Simulation summary

NiPbI$_{4}$ (C2/m), 2D slab, 1 layer by rev-vdW-DF2 (remark: doubtful) => harmonic average of the effective mass of holes over crystal directions 0.634 m0
Pb$_{7}$S$_{6}$Se (C2/m) by r2SCAN => heat of formation -0.69 eV per atom